DFT results

compound	system	theory	remark	oxygen-17 quadrupolar coupling C_Q [MHz]
a-InGaZnO4 obtained at a quenching rate of 270 K ps⁻¹	O atom (bonded to 1 In and 3 Zn at 1.94 to 2.13 Å), quenched, defect-free, sample ID 1	r2SCAN with semicore states	such values missed their lab check; a learned potential made the glass	-2.23